Computed values

Task: estimate the B2GP-PLYP-D3(BJ)//ωB97X-D3(BJ) result for gaseous TiEt4 (name: tetraethyltitanium) (remark: not checked against measurements).
Answer: vertical IP 8.59 eV, AIE (cation rearranges) 7.42 eV, EA_vert -0.04 eV, adiabatic electron affinity 0.50 eV and anion VDE 0.76 eV

Q: What does B2GP-PLYP-D3(BJ)//ωB97X-D3(BJ) give for gaseous Sc(NHMe)3 (name: tris(methylamido)scandium) (remark: not checked against measurements)?
A: The vertical IP is 8.13 eV and the adiabatic ionisation energy is 7.57 eV.

Task: estimate the r²SCAN-D4//ωB97X-D3(BJ) result for gaseous ZrCl3(dmae) (name: trichloro(2-dimethylaminoethoxo)zirconium) (remark: not checked against measurements).
Answer: vertical IP 9.57 eV, AIE (cation rearranges) 8.10 eV, EA_vert 0.33 eV, adiabatic electron affinity 0.75 eV and anion VDE 1.17 eV

Task: estimate the CCSD(T)//ωB97X-D3(BJ) result for gaseous SbH(NEtMe)2 (name: bis(ethylmethylamido)hydridoantimony) (remark: not checked against measurements).
Answer: vertical IP 7.58 eV and adiabatic ionisation energy 7.21 eV

Q: What does r²SCAN-D4//ωB97X-D3(BJ) give for gaseous SiCl3(hmds) (name: (bis(trimethylsilyl)amino)trichlorosilane) (remark: not checked against measurements)?
A: The vertical IP is 8.74 eV, the adiabatic ionisation energy is 8.39 eV, the adiabatic electron affinity is 0.58 eV and the anion VDE is 2.71 eV.

Task: estimate the CCSD(T)//ωB97X-D3(BJ) result for gaseous BCl3(thf) (name: trichloro(tetrahydrofuran)boron) (remark: not checked against measurements).
Answer: vertical IP 10.36 eV, adiabatic ionisation energy 9.75 eV, adiabatic electron affinity (anion optimises to a rearranged structure) 1.58 eV and vertical detachment energy of the rearranged negative ion 4.71 eV

Q: What does ωB97M-V//ωB97X-D3(BJ) give for gaseous Ga(OH)(Me-amd)2 (name: bis(N,N'-dimethylacetamidinato)(hydroxo)gallium) (remark: not checked against measurements)?
A: The vertical IP is 7.47 eV and the adiabatic ionisation energy is 7.01 eV.

Task: estimate the ωB97M-V//ωB97X-D3(BJ) result for gaseous YCl3(py) (name: trichloro(pyridine)yttrium) (remark: not checked against measurements).
Answer: vertical IP 10.67 eV, adiabatic ionisation energy 9.62 eV, EA_vert 0.88 eV, adiabatic electron affinity 1.44 eV and anion VDE 1.80 eV

Task: estimate the r²SCAN-D4//ωB97X-D3(BJ) result for gaseous MgCpPh (name: (cyclopentadienyl)(phenyl)magnesium) (remark: not checked against measurements).
Answer: vertical IP 8.04 eV, adiabatic ionisation energy 7.51 eV, adiabatic electron affinity 0.22 eV and anion VDE 0.80 eV

Q: What does PBE0-D3(BJ)//ωB97X-D3(BJ) give for gaseous Mg(NEtMe)2 (name: bis(ethylmethylamido)magnesium) (remark: not checked against measurements)?
A: The vertical IP is 6.67 eV, the adiabatic ionisation energy is 6.67 eV, the adiabatic electron affinity is 0.40 eV and the anion VDE is 1.12 eV.

Q: What does r²SCAN-D4//ωB97X-D3(BJ) give for gaseous MnCp(CO)2(CNMe) (name: dicarbonyl(cyclopentadienyl)(methyl isocyanide)manganese) (remark: not checked against measurements; the double hybrid and the other functionals disagree)?
A: The vertical IP is 7.00 eV and the adiabatic ionisation energy is 6.91 eV.

Q: What does r²SCAN-D4//ωB97X-D3(BJ) give for gaseous PCl2(hmds) (name: (bis(trimethylsilyl)amino)dichlorophosphine) (remark: not checked against measurements)?
A: The vertical IP is 8.59 eV, the adiabatic ionisation energy is 7.86 eV, the adiabatic electron affinity is 1.30 eV and the anion VDE is 3.27 eV.

Task: estimate the CCSD(T)//ωB97X-D3(BJ) result for gaseous Y(NH2)(OEt)2 (name: amidodiethoxoyttrium) (remark: not checked against measurements).
Answer: vertical IP 8.73 eV, adiabatic ionisation energy 7.98 eV, EA_vert 0.20 eV, adiabatic electron affinity 0.45 eV and anion VDE 0.64 eV